Calculated properties

formula, space group, method, result
BaSrCuSb, F-43m, HSE, median energy of optical excitations 1.175 eV
Sc2NbVO8, Amm2, r²SCAN, median energy of optical excitations 7.433 eV; energy relative to the composition-weighted average of ScVO4 and ScNbO4 in their Cmcm forms 6.778 meV per atom
Si, P43212, SCAN0, median energy of optical excitations 4.585 eV
ZnCuMo2O8, P-1, GGA-PBEsol, median energy of optical excitations 4.562 eV
KAu2PSe4, I222, HSE, median energy of optical excitations 5.560 eV
InGaZnO4, Cm, HSE12, median energy of optical excitations 11.53 eV
Mg2AgGaSe3S, Cm, HSE, median energy of optical excitations 7.017 eV; energy relative to the composition-weighted average of Mg2AgGaS4 and Mg2AgGaSe4 in their I-42m forms 3.433 meV per atom
Rb2Al2SeS3, P1, HSE12s, median energy of optical excitations 8.019 eV